Computed values

Task: estimate the RPBE result for substitutional lithium (Li(Pt)) in Pt (remark: the same calculation in PBEsol missed its lab check).
Answer: relaxation volume ΔV_rel -3.7 Å3, dE_f/dε for biaxial strain in the (111) plane, tension positive 40 meV/% and ∂E_form/∂ε for [100] uniaxial loading with free lateral relaxation, tensile strain positive 9 meV/%

Q: What does DD-r²SCAN give for a phosphorus-for-germanium substitution (P(Ge)) in zinc-blende GeSi (ordered alloy, lowest-energy configuration for each charge state) (remark: not checked against measurements)?
A: The relaxation volume for q = +1, E_F at the VBM is -4.9 Å3, the relaxation volume for q = +1, E_F at the CBM is -7.6 Å3, the dΔE_f/dε for (001) in-plane biaxial strain (positive in tension), q = +1, ε_F = 0 at the VBM is 35 meV/% and the dE_f/dε (uniaxial stress ∥ [110], tensile ε > 0, q = +1, E_F = E_VBM) is 17 meV/%.

Q: What does DD-r²SCAN give for a tungsten-for-hafnium substitution (W(Hf)) in orthorhombic HfO2 (space group Pca21, orthorhombic) (energetically preferred configuration in each charge state) (remark: not checked against measurements)?
A: The relaxation volume for q = +2, E_F at the VBM is -4.5 Å3, the relaxation volume for q = +2, E_F at the CBM is -0.8 Å3, the dΔE_f/dε for (001) in-plane biaxial strain (positive in tension), q = +2, ε_F = 0 at the VBM is 71 meV/% and the dE_f/dε (uniaxial stress ∥ [100], tensile ε > 0, q = +2, E_F = E_VBM) is -36 meV/%.

Task: estimate the HSE06 result for a silver-for-gallium substitution (Ag(Ga)) in beta-Ga2O3 (energetically preferred configuration in each charge state) (remark: not checked against measurements).
Answer: relaxation volume in charge state 0 7.0 Å3